alpha-germanium, substitutional indium adjacent to lithium at an interstitial site, at the measured lattice, charge 0, atom: In with 4 Ge at 2.51 to 2.60 Å and 1 Li at 2.59 Å, part of the defect
functional: r2SCAN ΔSCF
remark: such values missed their lab check, which had only other elements; one k-point can split like atoms by about 0.3 eV
In 3d core-level binding energy shift relative to substitutional In on the Ge site in charge state -1: 0.43 eV
In 3d initial-state CLS vs. In_Ge (q = -1): 0.45 eV
core-hole screening contribution to the In 3d binding-energy shift with respect to substitutional In_Ge with charge -1: -0.02 eV

TiO2:Ta,Li (rutile, 3 Ta_Ti + 1 Li_Ti in 16 f.u.), energetically preferred among the configurations studied, no residual stress, space group No. 8 (Cm), a ≤ b (ideal rutile host axes), monodomain at 0 K with strain held fixed
functional: GGA-PBEsol
remark: the same calculation in r2SCAN+rVV10 missed its lab check; the rutile cell can't hold a distortion that may lower it; functionals disagree on how polar it is; the cell is polar, so this may be a frozen ferroelectric's response; undoped rutile TiO2 comes out much too soft
smallest principal component of the static permittivity tensor: 148
middle eigenvalue of the static dielectric tensor: 206
static dielectric constant εs (largest principal component): 310

F dopant at the O site of amorphous In-Zn-O with cation ratio In:Zn = 1:5, O site, first shell in the undefected cell: 2 Zn at 1.98, 2.01 Å + 2 In at 2.16, 2.23 Å
functional: HSE06 (relaxed in HSE06)
remark: a learned potential made the glass; not checked against measurements; one site in one model
Fermi level, counted upwards from the conduction band minimum, at which the ion takes two electrons and parts into a neutral O vacancy and a distant ion (charge +1): 0.61 eV

the gas-phase dissociation Pt(CO)2(thf) → Pt(CO)2 + THF, thf: tetrahydrofuran
functional: PBE0-D3(BJ)//ωB97X-D3(BJ)
remark: not checked against measurements
bond dissociation energy D_0: 0.31 eV

Pd2Si (P-62m), Na migration by the vacancy mechanism, on Pd's site, paired with a vacancy of Pd
functional: r²SCAN
q_Bader(Na) at the transition state: 0.78 e
magnetic moment of Na at the transition state: 0 μ_B
relaxation volume ΔV_rel at the transition state: 6.5 Å³
minimum Na-Pd distance at the transition state: 2.60 angstrom
minimum Na-Si distance at the transition state: 2.75 angstrom

gas-phase dissociative ionization e⁻ + GaMe2(SiCl3) → GaMe2 + SiCl3⁺ + 2 e⁻
functional: CCSD(T)//ωB97X-D3(BJ)
remark: not checked against measurements
reaction threshold energy from thermochemistry at 0 K: 11.01 eV

adsorbed RuHCl3 on Al/Ru-terminated RuAl(110)
functional: optB88-vdW//rev-vdW-DF2
remark: the same calculation in rev-vdW-DF2 missed its lab check
formation energy relative to Ru(s), HCl(g) and H2(g): -3.22 eV

4H-silicon carbide (#186), phosphorus replacing silicon adjacent to the silicon vacancy, hexagonal and quasi-cubic Si sites, net spin 3 μB at charge 0 and 2 μB at charge -1, metastable configuration at charge 0
functional: DD-r2SCAN
acceptor level (0/1−) above Ev: 1.87 eV
acceptor level (0/1−) below Ec: 1.63 eV

titanium disilicide (TiSi2) (#70), C54 structure with b < a < c, compressed along [100] under uniaxial stress
functional: r²SCAN
strain perpendicular to both the compression axis and [010] at 0.8% axial shortening: 0.0 %
strain perpendicular to both the compression axis and [010] at 2% axial shortening: 0.1 %
strain perpendicular to both the compression axis and [010] at 4% axial shortening: 0.2 %
strain perpendicular to both the compression axis and [010] at 6% axial shortening: 0.4 %
strain perpendicular to both the compression axis and [010] at 8% axial shortening: 0.5 %
strain perpendicular to both the compression axis and [010] at 10% axial shortening: 0.9 %

V_Ge center in the near-interface region of SiO2-on-Si0.5Ge0.5(001) with Si0.5Ge0.5 strained in plane to Si, 2.0 Å into the Si0.5Ge0.5 from interface 2, site bonded to 1 Ge + 3 Si, EF at the Si0.5Ge0.5 VBM, vs. Ge
functional: r²SCAN
remark: one site in one model; the defect moves or rebonds away from this site; not converged with the cell's size; not checked against measurements
formation energy of the defect with charge q = +1: 3.19 eV

monoclinic zirconium dioxide, silicon replacing zirconium adjacent to strontium replacing zirconium, charge -1, spin 1/2, about C1 symmetry, nucleus: O with 3 Zr at 2.03 to 2.14 Å, 2.68 Å from the atom with the most spin
functional: PBEsol on HSE06 geometries
remark: this charge is never the stable one
¹⁷O isotropic hyperfine coupling constant: -5.64 MHz
axial component of the ¹⁷O hyperfine tensor, (A∥ − A_iso)/2: -7.79 MHz
¹⁷O CQ: -0.47 MHz
spin density integrated over the atom's Voronoi cell: 0.050 electrons

near-interface oxygen vacancy in a-La2O3/a-SiO2, 1.2 Å into the amorphous SiO2 from interface 1, total charge 0, reaction: Si-Si + H2O → Si-OH + H-Si
functional: HISS + transition-state theory with a kT/h prefactor
remark: one path at one site in one model; a route with other bond changes is lower; the reactants have a lower arrangement; not checked against measurements
base-10 logarithm of the zero-point-corrected forward rate in s⁻¹ at 125 °C: -8.1
base-10 logarithm of the zero-point-corrected forward rate in s⁻¹ at 400 °C: 0.7